First-principles data

[r²SCAN+rVV10] Ba3P2 [I-42d]: net magnetic moment = 0.0 μB/atom
[Boltzmann equation in r²SCAN] MnGe₂O₆ [Pnnm, orthorhombic], temperature: 300, grain: 20: mean width of the phonons, as a share of their frequency, at 300 K by the Boltzmann equation in r2SCAN = 0.84 %, share of the lattice thermal conductivity that is tunnelling between modes at 300 K by the Boltzmann equation in r2SCAN = 1.86 %
[r²SCAN+U] Pt2TiO6 [Pnma]: bulk modulus = 110 GPa
[HSE06+D3] trifluorosulfonium tetrafluoroborate ((SF₃)(BF₄)) [Cmc2₁, orthorhombic]: calculated band gap = 7.8 eV
[r²SCAN+rVV10] W₂TeS₃ [R3m, rhombohedral]: bulk modulus = 50 GPa
[r²SCAN+U] langbeinite-type Cs₂Mg₂W₃O₁₂: density = 5.40 g/cm³, energy above competing phases = 5 meV/atom
[r²SCAN] Ti₅V₄Fe₁₅Si₈ [F4̄3m, cubic] (remark: the magnetic order is undecided): net magnetic moment = 0.2 μB/atom
[r²SCAN] TaW2 [I4/mmm]: bulk modulus = 280 GPa
[r²SCAN] (100)-oriented Ca₂Pd₂Sn surface [C2/c, monoclinic]: work function = 3.0 eV
[r²SCAN] CdZn₂TeIBr₃ [Imm2, orthorhombic]: density = 4.59 g/cm³, energy above competing phases = 41 meV/atom, cohesive energy = 2.27 eV/atom
[HSE] B₁₇O₂₁N₃ [C2, monoclinic]: calculated band gap = 6.7 eV
[vdW-DF3-opt2] Ga₄Si₂As₂TeSe₃ [P3m1, trigonal]: formation energy = -0.3 eV/atom
[PBEsol+U, on the structure from r²SCAN+U] Mn4Ti3Ge2O18 [C2/m]: electronic permittivity = 7.22
[GGA-PBEsol] Sr₃Nb₄O₈Te [C2/m, monoclinic]: volume = 15 Å³/atom
[r²SCAN+rVV10] (101)-oriented InAlP₂ surface [I4̄2d, tetragonal]: surface energy = 1.2 J/m2
[r²SCAN] Sn7Ir3O20 [Cmmm], temperature: 300: share of the heat-carrying phonons' scattering that is by four-phonon collisions at 300 K by the Boltzmann equation in r2SCAN = 4.3 %, free path beyond which half of the heat is carried at 300 K by the Boltzmann equation in r2SCAN = 99.8 nm, rise in the lattice thermal conductivity in r2SCAN at 300 K with one isotope of each element = 3.4 %